First-principles data

TiSi (Pnma), Ir dopant on a Ti site (Ir(Ti)), chemical-potential range limited by precipitation of the pure elements or by vacancies forming spontaneously, without other compounds as competing phases; PBEsol on r²SCAN geometries (remark: not checked against measurements); dissolution energy of Ir from bulk Ir (Ti-rich) 1.79 eV; dissolution energy of Ir from bulk Ir (Si-rich) 0.08 eV
N3≡Si• + SH near the polar-face Si3N4/GaN interface, 1.0 Å from the N-face GaN (000-1) interface (interface 2) into the amorphous Si3N4; DFT-HSE06 (remark: one site in one model; this method missed its lab check); isotropic part of the 14N hyperfine tensor at the atom with the largest spin, charge state +1 28.4 MHz
Al(CH3)2F adsorbed on Al-terminated D023-ZrAl3(110); rev-vdW-DF2 (remark: some starts fell apart, so it may be short-lived); adsorption-induced change in zero-point energy 0.02 eV; net QTAIM charge on the adsorbate -1.11 e; work function shift on adsorption at 1 adsorbate per 1.47 nm² -0.07 eV; ω_max of the adsorbate (harmonic) 3001 cm^-1
ZnTe (F-43m), Sb on Zn's site, net spin 0 μB at charge +1 and 1 μB at charge 0; DD-r²SCAN (remark: such values missed their lab check); E_em^vert (e⁻ capture, initial q = +1) 0.32 eV; Franck-Condon photoionization energy for electron release from charge 0 1.78 eV; vertical optical emission energy, defect to valence band, charge 0 before capture 0.71 eV; vertical excitation energy from the VBM to the defect level, initial charge state +1 2.17 eV
amorphous In-Ga oxide (In:Ga = 1:5), O atom (bonded to 1 In and 2 Ga; 3.43 Å from the defect) at interstitial H (charge -1; as H on metal; nearest metals Ga at 1.7 Å, Ga at 1.8 Å, Ga at 2.7 Å, Ga at 3.2 Å and Ga at 3.2 Å); HSE06 on r²SCAN geometries (remark: such values missed their lab check; a learned potential made the glass; usually not the lowest form at this charge); ¹⁷O QCC (C_Q) 5.31 MHz
solid Cr(C6H5F)(CO)3 (C6H5F has SMILES Fc1ccccc1), molecular crystal, space group P21/c, Z = 4 in the primitive cell; rev-vdW-DF2 (remark: this method missed its lab check on differences between like compounds); ZPE(gas) − ZPE(crystal) -4.2 kJ/mol
adsorbate-free Cu(111), C atom (bonded to 3 H and C; one of 2 alike) of intact adsorbed SiH3(NEt2), θ = 1.14 nm⁻²; r²SCAN ΔSCF on r²SCAN+rVV10 geometries (remark: its lab check passed, but had no case like this; the hole is probably overscreened in this small cell); C 1s core-level binding energy relative to E_F (calibrated against one experimental peak) 284.85 eV
α-quartz GeO2 (P3_121), Al dopant on a Ge site (Al(Ge)), charge +1, spin 1, about C2 symmetry, nucleus: Al with 4 O at 1.68 to 1.84 Å, part of the defect, 1.84 Å from the atom with the most spin; DFT-HSE06 (remark: the isotropic part lacks core polarization); a_iso(²⁷Al) -24.8 MHz; axial part b of the aluminum-27 hyperfine interaction (A∥ = A_iso + 2b) -0.81 MHz
Ga2O3 (amorphous), O atom (neighbours Ga at 1.83 Å (which has 4 O), Ga at 1.86 Å (4 O), Ga at 1.92 Å (5 O)), sample 5, generated by quenching, no defect introduced, smeared by 1 eV, energy axis anchored to the peak position measured for ZnO; r²SCAN with half a core hole (remark: such values missed their lab check; a learned potential made the glass); photon energy at which the O K-edge absorption cross section first reaches 0.25 Mb 533.44 eV; center of gravity of the O K-edge absorption from 528 to 548 eV 539.39 eV; 1st peak energy in O K-XANES (of 2 peaks) 536.4 eV; O K-edge photoabsorption peak location (no. 2 of 2) 537.9 eV
zincblende GaAs, Se–O defect pair (Se(As)–O(As)), charge +1, spin 1/2, about Cs symmetry, nucleus: As with 4 Ga at 2.43 to 2.46 Å, 6.32 Å from the atom with the most spin; DD-PBE0 on HSE06 geometries (remark: this charge is never the stable one; the isotropic part lacks core polarization); isotropic hyperfine coupling to arsenic-75 15.8 MHz; ⁷⁵As anisotropic hyperfine constant b (A∥ = a + 2b) 4.88 MHz
clean TiN(100), one impact of a neutral 5 eV Cl atom, along the surface normal, projectile path 1.08 Å from N at the top and 1.12 Å from Ti 0.2 Å down from the top, 0 K slab, depths from the highest atom of the host, negative above it; r²SCAN molecular dynamics (remark: one trajectory, not a mean); increase in potential energy at t = 1.3 fs -2.83 eV; increase in potential energy at t = 10.8 fs -3.32 eV; increase in potential energy at t = 20.3 fs -2.97 eV; increase in potential energy at t = 34.3 fs 2.63 eV; increase in potential energy at t = 58.7 fs 1.03 eV; increase in potential energy at t = 75.8 fs 0.21 eV
amorphous Ga-Zn oxide (Ga:Zn = 1:5), O atom (bonded to 1 Ga and 3 Zn; 4.00 Å from the defect) at interstitial H (charge -1; as H on metal; nearest metals Zn at 1.7 Å, Zn at 1.7 Å, Zn at 2.2 Å, Zn at 2.8 Å and Zn at 3.4 Å); DFT-r2SCAN (remark: not checked against measurements; a learned potential made the glass; usually not the lowest form at this charge; without the cell's charged background, about 0.2 eV higher per unit of positive charge; with the core hole its sign may differ); initial-state O 1s binding energy relative to the average for oxygen in the defect-free film 0.37 eV; defect-induced initial-state shift in the O 1s binding energy of the same atom 0.03 eV
initially bare diamond(100), with symmetric dimers (2×1), after adsorbing 15.8 HF per nm², A = 1.01 nm² per surface cell; r²SCAN+rVV10 (remark: from a provisional projection; r2SCAN+rVV10's magnetism here may be an artefact); ICOHP(F-H), mean for added F bonded to 1 H -8.94 eV; mean ICOBI per F–H bond, added F with 1 H neighbors 0.61
lone Al adatom at a square-microfaceted A step on Ir(111); transition-state theory on r²SCAN+rVV10 (remark: this method missed its lab check on barriers; the prefactor is assumed, and may be tenfold off); push-out rate per path for descending the step at 25 °C 180 s⁻¹; push-out rate per path for descending the step at 100 °C 23000 s⁻¹; push-out rate per path for descending the step at 250 °C 5.5e+06 s⁻¹; push-out rate per path for descending the step at 400 °C 1.2e+08 s⁻¹
MFM capacitor at 0 V (ferroelectric: tetragonal P4mm BaTiO3 (001), both electrodes: Al (001)), 16 cation planes thick, ending in TiO2 below and BaO above, fcc Al strained to fit the film, started as one domain, polarized away from the top interface; RPBE on r²SCAN+rVV10 geometries (remark: not checked against measurements; an electrode reconstructed; carriers spilled into the film in r2SCAN+rVV10, so barriers and fields reflect a pinned band edge, not the interface); out-of-plane electric field E_film (negative if opposed to the polarization P) 0.9 MV/cm
OsAl (Pm-3m), vacancy–N defect pair (v(Os)–N(i)); RPBE + defect scattering theory (remark: not checked against measurements; spin-orbit coupling would change it); residual resistivity per atomic percent in the dilute limit 10.9 μΩ cm per at.%
Ru(0001), with a quarter layer of O in hcp hollows (2×2), band of the symmetric C-H stretch of CH2 bonded to C and Zn (mixed with the C-H stretch of CH3 bonded to C; one mode per cell) at the reacting site after the step ZnEt2 → ZnEt* + Et*, 1.0 nm² cell; rev-vdW-DF2 (remark: the product may have lower forms); average bond length for the stretching mode 1.103 Å
the third transition state in the aqueous cleavage of the Ge-Si bond of Ge(SiH3)(OH)2-SiH3 (a cluster model of SiGe) by OH⁻, no further explicit waters, etchant at 1 mol/L, associative path; at this point: H transfer; B3LYP-D4/C-PCM; length of the Ge–Si bond to the leaving group 4.060 Å; imaginary-mode frequency ν_i (magnitude) 1271 cm^-1
alpha-Al2O3 (R-3c), W dopant on an Al site (W(Al)), spin state with total moment 0 μB for defect charge -3 and 1 μB for defect charge -4; DFT-r2SCAN (remark: one charge is never the lowest (negative U); an unsure charge correction; a lower state was found; this method missed its lab check); (3-/4-) level relative to the valence band maximum 6.59 eV; (3-/4-) level's depth below the conduction band minimum 0.56 eV
La2O3(0001) (hexagonal, hydroxylated, 10.0 OH/nm²), surface O atom (bonded to 2 H and 2 La; donating an H bond to O; 0.2 Å above the adsorbate-free surface's top heavy atom) beside reacted B2H6 (rearranged), θ = 0.83 nm⁻²; r²SCAN ΔSCF on r²SCAN+rVV10 geometries (remark: its lab check passed, but had no case like this; one of several forms of this termination; the surface is metastable, as it has a lower form; the substrate's O line converged slowly; other products may be lower); initial-state term of ΔE_B(O 1s) relative to the substrate line 2.33 eV
α-cristobalite SiO2(101) with 4.9 single silanols per nm², band of the O-H stretch of weakly hydrogen-bonded OH bonded to Si (the highest in wavenumber of 3 such; 2 modes per cell) at the reacting site after the step Hf-O-H* + ZrCl4 → Hf-O-ZrCl3* + HCl (earlier: HfCl4 binds at O-H and loses Cl as HCl, then H2O replaces the grafted group's Cl with OH, releasing HCl (three times)), 1.6 nm² cell; r²SCAN+rVV10 (remark: not checked against measurements; the product may have lower forms); IR intensity per cell from the dynamic dipole normal to the surface 27 km/mol
zincblende InP, Tc dopant on an In site (Tc(In)), most stable configuration of each charge state; DFT-HSE06; relaxation volume ΔV_rel of the 0 charge state -15.6 Å3; dE_f/dε for biaxial strain in the (001) plane, tension positive, q = 0 63 meV/%; slope of defect formation energy vs. axial tensile strain, uniaxial stress in the [110] direction, q = 0 31 meV/%
aqueous-phase rupture of the Hf–N linkage in Hf(OH)3-NHHf(OH)3, a molecular model of surface-oxidised hafnium nitride, by H2O2 whose O–O bond stays unbroken, 3 additional explicit water molecules, 1 M etchant, pathway in which the metal first binds the incoming group; ωB97M-V/C-PCM//B3LYP-D4 (remark: this method missed its lab check; includes the metal's uptake of water; the metal may hold too few waters; forms with a further bridge, which can be much lower, were left out); first transition-state free energy referenced to the reactants at infinite separation (hafnium–oxygen bond formation, 25 °C) -171.8 kJ/mol; relative Gibbs energy ΔG of INT2 (bond uncleaved, incoming non-water group bound to the metal, 25 °C, separated reactants as zero) -232.8 kJ/mol; Gibbs free energy of the third intermediate (bond intact, new non-water ligand on the metal) relative to the separated reactants at 25 °C -224.6 kJ/mol; G(TS4) − G(separated reactants) for Hf-N cleavage at 25 °C -153.5 kJ/mol
reaction Rh(MeCp)(chd)* → Rh(chd)* + (MeCp)* on Rh(211) precovered with 1.7 (MeCp) per nm², 1.78 nm² cell, chd: 1,3-cyclohexadiene; harmonic transition-state theory on RPBE//rev-vdW-DF2 (remark: the layer has a lower arrangement that the search missed; the barrier may be far too high, as the top wasn't joined to the reactant; no saddle, as the path falls straight to the products; may be too fast, as any rise to the separated fragments isn't counted); log10 of the reactive sticking coefficient at 300 °C, neglecting site blocking by the layer -20.4